First-principles data

formula; space group; system; observed; theory; remark; result
chalcopyrite magnesium silicon phosphide; I-42d; -; -; rSCAN; -; "hole mass (harmonic mean over directions) 0.369 m_e; median energy of the optical transitions 4.997 eV"
tetragonal BaSr2MgSb2O; I4mm; -; -; TASK; doubtful; hole mass (harmonic mean over directions) 0.530 m_e
36H-SiC; P3m1; +2.25% shear strain between [0001] and [11-20]; unstrained SiC (6H, P63mc): hole mass 1 m_e (single overall value); r2SCAN meta-GGA; doubtful: the result may have an error that comes from the set-up or the analysis; hole mass (harmonic mean over directions) 1.105 m_e
orthorhombic HfTi3O8; Immm; under uniaxial strain of +1.6% in the [100] direction, other dimensions fixed; -; GFN1-xTB (tight binding); -; "hole mass (harmonic mean over directions) 0.789 m_e; energy relative to the unstrained cell 2.242 meV/atom; uniaxial stress, positive in tension 4.531 GPa"
B7N5P2; I-4m2; -; -; DFT (PBEsol); doubtful; hole mass (harmonic mean over directions) 0.422 m_e
monoclinic InAl3P2SbAs; Cm; (100) biaxial strain, ε∥ = +2%, ε⊥ = 0; -; optPBE-vdW; -; hole mass (harmonic mean over directions) 0.218 m_e
trigonal In4Ga2Se5S; P3m1; under 8 GPa pressure; -; r2SCAN+D3(BJ); -; hole mass (harmonic mean over directions) 0.293 m_e
triclinic C2F6Hg2O6S2; P-1; under 1.5 GPa pressure; -; HSE06+D3(BJ); doubtful; hole mass (harmonic mean over directions) 5.409 m_e
cubic Cs6TeSO8F2; F-43m; (111)-plane biaxial strain: -3%; -; DFT (PBEsol); doubtful; hole mass (harmonic mean over directions) 3.004 m_e
monoclinic lanthanum disilicate; C2/m; -; -; DFT (PBEsol); doubtful; hole mass (harmonic mean over directions) 1.259 m_e
trigonal Ba2NiPtO6; P3m1; -; -; LDA+U; doubtful; hole mass (harmonic mean over directions) 2.137 m_e
orthorhombic CaSn2Te3; Immm; -; -; TASK; -; hole mass (harmonic mean over directions) 0.133 m_e
thortveitite-type indium disilicate; -; +1.6% uniaxial deformation along [001]; -; r2SCAN meta-GGA; doubtful; hole mass (harmonic mean over directions) 2.320 m_e
monoclinic C6H18SSi2; C2/c; -; -; r2SCAN+rVV10; doubtful; hole mass (harmonic mean over directions) 3.696 m_e
monoclinic Y4SiO8; C2/m; -; -; DFT (PBEsol); doubtful; hole mass (harmonic mean over directions) 4.007 m_e
rhombohedral Pb3Sc4O9; R3; -; -; DFT (PBEsol); -; hole mass (harmonic mean over directions) 1.240 m_e